DFT results

We ran r2SCAN meta-GGA on the point defect Mn_Zr in baddeleyite (zirconia) (N↑ − N↓ equivalent to 4 μB at q = +1 and 3 μB at q = 0) (remark: the spin is unsure) and found that its mass-weighted displacement ΔQ between the charge states (+1/0) is 1.90 amu^½ Å and its largest displacement of an atom between the charge states (+1/0) is 0.12 Å. When diamond(100)-(2×1), with one H on each dimer atom, after replacing 11.9 H per nm² by Cl (surface area of 1.01 nm² per cell) is calculated with HSE06//r2SCAN+rVV10 (remark: r2SCAN+rVV10 missed its lab check on level shifts), the highest occupied level of the slab's upper half (relative to vacuum) is -6.44 eV and the lowest unoccupied level of the slab's upper half (relative to vacuum) is -1.44 eV.